Simulation summary

Crystal, Symmetry, System, Method, Remark, Result
"second intermediate in the aqueous cleavage of the Ge-Si bond of Ge(OH)2-Si on an edge of a ten-atom cage cut from silicon and capped with H, as on a (100) face, with Si elsewhere (a cluster model of SiGe) by HF2⁻", -, "3 further explicit waters, etchant at 1 mol/L, associative path; at this point: with the bond broken and a new group on the center", ωB97M-V/SMD//B3LYP-D4, -, charge of the central Ge in Knizia's intrinsic atomic orbital scheme 1.37 e; charge of the departing Si atom in the intrinsic atomic orbital basis -0.42 e; Ge-F Wiberg bond order (new bond) 0.60
magnesium oxide MgO, -, "Rh_{Mg}, total magnetic moment 0 μB for q = +1 and 1 μB for q = 0", HISS, this method missed its lab check, transition level ε(0/+1) measured from the VBM 4.20 eV; transition level ε(0/+1) measured down from the CBM 3.61 eV
gas-phase dissociative ionization e⁻ + BMe2(dmp) → BMe(dmp)⁺ + CH3 + 2 e⁻, -, dmp: 3-dimethylaminopropyl, r2SCAN-D4//ωB97X-D3(BJ), not checked against measurements, minimum energy thermochemically required for the reaction at 0 K 7.91 eV
Al(CH3)2Cl* + ZrBr4* → Al(CH3)2BrCl* + ZrBr3* over Al-terminated ZrAl3(110) in the D0_23 structure, -, -, r2SCAN+rVV10//rev-vdW-DF2, "the same calculation in rev-vdW-DF2 missed its lab check; the saddle is only one stage's, and another may be higher; a much lower path may exist; DFT didn't follow the whole path", energy barrier measured from the isolated adsorbed reactants 1.95 eV
reaction HI* → H* + I* on Ir(111) precovered with 3.1 acac per nm², -, "1.61 nm² cell, acac: acetylacetonate", RPBE//rev-vdW-DF2, "the layer has a lower arrangement that the search missed; the barrier may be far too high, as the path may not begin at the reactant's lowest pose; the layer rearranges into a higher form than its reference, and a lower one may exist; the search may have missed a lower arrangement of the layer; the saddle is mainly another motion than the bond's breaking", ETS − E(gas-phase reactant) 1.84 eV
diamond-cubic Ge, Fd-3m, "Be on Ge's site, in its lowest form at each charge", HSE06, -, "principal value of the isotropic elastic dipole tensor, P, for q = -2 and EF = E_VBM (positive = expansive) -4.4 eV"
formation of Mo(OH)(SH)Cl4 from MoOCl4 and H2S via gas-phase addition, -, -, r2SCAN-D4//ωB97X-D3(BJ), not checked against measurements, singlet TS enthalpy relative to isolated reactants (T = 298 K) 102.3 kJ/mol
C1 N1 Ti2, "I4_1/amd, no. 141", "Ge interstitial migration, chemically ordered alloy", r2SCAN, -, Bader atomic charge of germanium in the transition-state configuration 1.11 e; local magnetic moment on Ge in the transition state 0 μ_B; V_rel (saddle point) 22.8 Å³; minimum Ge-N distance at the transition state 1.80 Å; minimum Ge-C distance at the transition state 1.84 Å; minimum Ge-Ti distance at the transition state 2.13 Å
B1-phase Al0.67Sc0.33N with Zn occupying 2.08% and Hf occupying 2.08% of cation sites, -, "0 GPa, Al30Sc16HfZnN48 quasirandom supercell, single configuration", HSE06 on r2SCAN+rVV10 geometries, the same calculation in r2SCAN+rVV10 missed its lab check, energy above the wurtzite phase 114.8 meV per formula unit
acetic acid adsorbed on bare amorphous HfO2, -, "coverage 0.84 per nm², reacted: split into C2H3O2 (on Hf) and H (on O), 1 O-H bond opened", ωB97M-V//r2SCAN+rVV10, "not checked against measurements; one small patch, and a learned potential made the glass; other products may be lower", reactive adsorption energy from the gas (negative if exothermic) -2.72 eV
c-BP, -, "Mn_{i}, Δμi = 0 for all elements, relative to the elemental phases", rev-vdW-DF2 with HSE06 band edges, a lower state may be missing; not checked against measurements, defect formation energy at mid-gap 3.54 eV; thermodynamically stable charge state at EF = E_VBM + Eg/2 1 e
NH2-terminated α-cristobalite SiO2(101) (4.9 NH2/nm²), -, "band of the symmetric N-H stretch of weakly hydrogen-bonded NH2 bonded to Si (2 modes per cell) at the reacting site after the step N-H* + HfCl4 → N-HfCl3* + HCl, 1.6 nm² surface cell", PBEsol, "not checked against measurements; one of several forms of this termination; the product may have lower forms; rough, from few k-points", per-cell infrared absorption intensity summed over x and y in the surface plane 480 km/mol